According to HSE06, Ag2CaGeS4 in I222 has a formation energy of -0.8 eV per atom.
According to rev-vdW-DF2, TiMo2NbTe8 in Pmm2 has a formation energy of -0.4 eV per atom.
According to SevenNet-l3i5 (machine-learned potential), CoMn3 in P4/mmm (remark: doubtful: it relaxed to a cell whose proportions differ from the given one's by over 8%) has a formation energy of 0.0 eV per atom.
At the MACE-MPA-0 (machine-learned potential) level, Ca3Pd in Pnma shows a formation energy of -0.4 eV per atom.
According to r2SCAN, NiPt3 in Pmmm has a formation energy of -0.1 eV per atom.
According to SevenNet-0 (machine-learned potential), Au2NiPd3Ta2 in C222 has a formation energy of -0.3 eV per atom.
At the SevenNet-l3i5 (machine-learned potential) level, Hf7Zr3 in Immm shows a formation energy of 0.1 eV per atom.
At the PBEsol level, Os2P12Ru in P-1 shows a formation energy of -0.5 eV per atom.
According to HSE06, Nb3CN2 in P21 (remark: doubtful: it includes the strain energy of another functional's geometry) has a formation energy of -1.0 eV per atom.
At the r2SCAN level, Ca3Cu2Ga9 in Immm shows a formation energy of -0.4 eV per atom.
According to PET-OMat-S (machine-learned potential), HfTi3Cr3N7 in R3m has a formation energy of -1.2 eV per atom.
According to vdW-DF, Al2BaO9SnSr2 in P-3m1 (remark: doubtful: it includes the strain energy of another functional's geometry) has a formation energy of -2.7 eV per atom.
According to PET-OMAD-S (machine-learned potential), ScPdSn in P-62m has a formation energy of -0.9 eV per atom.
At the PBEsol level, I3In2Na in Immm shows a formation energy of -0.8 eV per atom.
At the PET-OMat-S (machine-learned potential) level, Al4CuNi2 in Amm2 shows a formation energy of -0.4 eV per atom.
At the r2SCAN level, Al2As3In in Cc shows a formation energy of -0.5 eV per atom.
At the PBEsol level, Pt2PdGe4 in R-3m shows a formation energy of -0.4 eV per atom.
At the r2SCAN level, Ti3IrCo2 in P-3m1 shows a formation energy of -0.7 eV per atom.
At the r2SCAN level, Y2Zn3Zr in P-3m1 shows a formation energy of -0.3 eV per atom.
At the BLYP+D3(BJ) level, LaFI2 in P63/mmc shows a formation energy of -3.0 eV per atom.
According to HSE06, GeMn2Rh3 in P-3m1 (remark: doubtful: it includes the strain energy of another functional's geometry) has a formation energy of -0.7 eV per atom.
At the MACE-MPA-0 (machine-learned potential) level, NbVSb4 in Cm shows a formation energy of -0.2 eV per atom.
At the PET-MAD-S 1.6+D3(BJ) (machine-learned potential) level, Hf3S2Se2Te2 in C2 shows a formation energy of -1.5 eV per atom.
At the SevenNet-0 (machine-learned potential) level, Rb2RuCl5Br in I4mm shows a formation energy of -1.3 eV per atom.